First-principles data

* amorphous In-Ga-Zn oxide (In:Ga:Zn = 1:4:1), O atom (bonded to 1 In and 3 Ga; 2.94 Å from the defect) at an O vacancy (charge 0; the missing O was bonded to 1 In and 2 Ga; nearest metals Ga at 1.8 Å, In at 1.8 Å, Ga at 2.6 Å, Ga at 3.3 Å and Ga at 3.3 Å): HSE06 on r2SCAN geometries (remark: such values missed their lab check; a learned potential made the glass) ¹⁷O NMR quadrupolar coupling parameter C_Q 3.46 MHz
* rutile germania, Co$_\text{Ge}$ center, charge 0, spin 1/2, about D2h symmetry, nucleus: O with 3 Ge at 1.88 to 1.91 Å, 3.92 Å from the atom with the most spin, mean of 8 alike: PBEsol on HSE06 geometries ¹⁷O Fermi contact term -0.16 MHz, ¹⁷O dipolar hyperfine coupling T (A∥ = a$_{iso}$ + 2T) -0.65 MHz, ¹⁷O NQCC 7.79 MHz, Voronoi spin population of the atom 0.003 electrons